tetragonal Sr2IrH5 (strontium iridium hydride) in I4mm by r2SCAN meta-GGA -> mass per unit volume 5.57 g/cm³, energy relative to competing phases -49 meV atom⁻¹, cohesive energy per atom 3.50 eV per atom; vs measured: Sr2IrH5 (fluorite-type metal lattice, Fm-3m): density 5.46 g/cm³